First-principles data

Within r²SCAN, As1 Ga2 H2 Sr1 (Cm) is found to have a magnetic moment of 0.0 μB/atom.